Compound, Case, Functional, Remark, Result
F-terminated amorphous SiO2 (4.1 F nm⁻²), "reaction Ru(PhEt)(Et-chd) → Ru(PhEt)* + Et-chd (Ru(PhEt)(Et-chd) = (1-ethyl-1,4-cyclohexadiene)(ethylbenzene)ruthenium), surface cell area 1.45 nm²", HSE06-D3(BJ)//r2SCAN+rVV10, r2SCAN+rVV10 missed its lab check on barriers; a higher saddle may lie on the way; a lower path may exist; a structure isn't fully relaxed; an unconfirmed saddle; one patch of a glass that a learned potential made; the slab has a lower form, transition-state energy (relative to the separated reactants) 1.04 eV
ruthenium (0001) surface with an ordered (2×2) oxygen adlayer in hcp hollows at 1/4 monolayer coverage, "reaction Hf(NMe2)4 → C8H23HfN4* + H* (by C-H scission, on the surface's metal atoms; Hf(NMe2)4 = tetrakis(dimethylamido)hafnium) at a full inhibitor layer of (dimethylamino)trimethylsilane (bound by SiMe3(NMe2) → SiC3H9* + C2H6N*; 1.1 per nm²), surface cell area 1.76 nm²", rev-vdW-DF2//r2SCAN+rVV10, "not checked against measurements; the inhibitors move aside, over an unknown barrier", "transition-state energy (relative to the separated reactants) 0.18 eV; activation barrier (from the adsorbed state) 1.03 eV; shift of the transition-state energy by the inhibitor (inhibited less uninhibited surface, each at its best site) 2.10 eV; reaction energy (from the separated reactants to the adsorbed products) -0.95 eV"
"Cu (111), bare", "reaction HfCp(NMe2)3 → C11H22HfN3* + H* (by C-H scission; HfCp(NMe2)3 = (cyclopentadienyl)tris(dimethylamido)hafnium) at a full inhibitor layer of butanoic acid (bound by nPrCOOH → C4H7O2* + ½ H2; 6.1 per nm²), less one molecule per cell,, surface cell area 1.48 nm²", optB88-vdW//r2SCAN+rVV10, "not checked against measurements; a higher saddle may lie on the way; an unconfirmed saddle; the inhibitors move aside, over an unknown barrier", "transition-state energy (relative to the separated reactants) 2.15 eV; activation barrier (from the adsorbed state) 2.98 eV; shift of the transition-state energy by the inhibitor (inhibited less uninhibited surface, each at its best site) 2.68 eV"
a-HfO2 slab with 6.7 surface OH per nm², "reaction O-H* + LaCp3 → O-La(C5H5)2* + CpH (LaCp3 = tris(cyclopentadienyl)lanthanum) at a full inhibitor layer of butanethiol (bound by BuSH + OH* → C4H9S* + H2O; 3.3 per nm²), surface cell area 1.19 nm²", ωB97M-V//r2SCAN+rVV10, "not checked against measurements; one patch of a glass that a learned potential made; the inhibitors move aside, over an unknown barrier", "transition-state energy (relative to the separated reactants) 0.70 eV; activation barrier (from the adsorbed state) 2.18 eV; shift of the transition-state energy by the inhibitor (inhibited less uninhibited surface, each at its best site) 1.83 eV; reaction energy (from the separated reactants to the adsorbed products) 0.14 eV; reaction energy (from the separated reactants to the separated products) 0.47 eV"
bare W(110), "reaction [C6H5N]H* + Hf(NEtMe)4 → [C6H5N]Hf(NEtMe)3* + HNEtMe (Hf(NEtMe)4 = tetrakis(ethylmethylamido)hafnium) at a full inhibitor layer of aniline (bound by aniline → C6H6N* + ½ H2; 2.7 per nm²), 1.48 nm² cell", rev-vdW-DF2//r2SCAN+rVV10, not checked against measurements, transition-state energy (relative to the separated reactants) -0.01 eV; activation barrier (from the adsorbed state) 0.87 eV; reaction energy (from the separated reactants to the adsorbed products) -0.13 eV; reaction energy (from the separated reactants to the separated products) -0.23 eV
bare (100) face of TiN, "reaction [C6H5N]H* + TiBr4 → [C6H5N]TiBr3* + HBr at a full inhibitor layer of aniline (bound by aniline → C6H6N* + ½ H2; 4.5 per nm²), less one molecule per cell,, surface cell area 1.78 nm²", rev-vdW-DF2//r2SCAN+rVV10, "not checked against measurements; from a constrained structure, not a true saddle; the top may be a constrained point on the way into the layer", transition-state energy (relative to the separated reactants) 0.12 eV
"β-Mo2N-type W2N(001), tetragonal, bare", "reaction Ru(EtCp)2 → C14H17Ru* + H* (by C-H scission, on the surface's metal atoms; Ru(EtCp)2 = bis(ethylcyclopentadienyl)ruthenium) at a full inhibitor layer of (dimethylamino)trimethylsilane (bound by SiMe3(NMe2) → SiC5H14N* + ½ H2; 2.0 per nm²), surface cell area 1.46 nm²", optB88-vdW//r2SCAN+rVV10, not checked against measurements; its electronic state is in doubt; the slab has a lower form; the top may be a constrained point on the way into the layer, "transition-state energy (relative to the separated reactants) 0.59 eV; activation barrier (from the adsorbed state) 1.84 eV; shift of the transition-state energy by the inhibitor (inhibited less uninhibited surface, each at its best site) 4.00 eV"
wurtzite CoO(0001) with 5.7 bridging OH per nm² (a model of cobalt's native oxide), "reaction MoO2Cl2 → MoO2Cl* + Cl* at a full inhibitor layer of aniline (bound by aniline + OH* → C6H6N* + H2O; 3.6 per nm²), less one molecule per cell,, 1.40 nm² cell", HSE06-D3(BJ)//r2SCAN+rVV10, "not checked against measurements; from a constrained structure, not a true saddle; the constraint may raise the top", "transition-state energy (relative to the separated reactants) -2.47 eV; activation barrier (from the adsorbed state) -0.30 eV; shift of the transition-state energy by the inhibitor (inhibited less uninhibited surface, each at its best site) 0.09 eV"